First-principles data

- TaRuRhGa in I-4m2, no. 119, (100) surface, 4.1 Å film: TM density of states within about 0.2 eV of the Fermi level 0.904 states/eV per atom
- TaRh2 in Cmmm, (010) surface, 17.9 Å film: optB88-vdW density of states within about 0.2 eV of the Fermi level 0.591 states/eV per atom
- YScAu2Ga2, (11-20) film, about 9 Å thick, with Ag for the outermost Au: rev-vdW-DF2 density of states within about 0.2 eV of the Fermi level 0.592 states/eV per atom
- NbW2Mo in Fm-3m, (110) surface, 4.5 Å film: HSE density of states within about 0.2 eV of the Fermi level 0.728 states/eV per atom
- PuNiC$_2$ in Amm2, no. 38, (010) surface, 6.8 Å film: HSE03 density of states within about 0.2 eV of the Fermi level 0.223 states/eV per atom, spin polarisation near the Fermi level 12.03 %, largest spin moment on one atom 4.633 μB
- HfTa$_5$Mo$_4$ in P4/mmm, no. 123: GGA-PBEsol density of states within about 0.2 eV of the Fermi level 0.911 states/eV per atom
- HfZrAsP in R3m, no. 160, (11-20) surface, 7.3 Å film: r²SCAN density of states within about 0.2 eV of the Fermi level 0.396 states/eV per atom
- Ru$_3$Rh$_3$Co in R3m, no. 160, (11-20) surface, 6.6 Å film: GGA-PBEsol density of states within about 0.2 eV of the Fermi level 1.382 states/eV per atom, spin polarisation near the Fermi level -5.27 %, largest spin moment on one atom 1.946 μB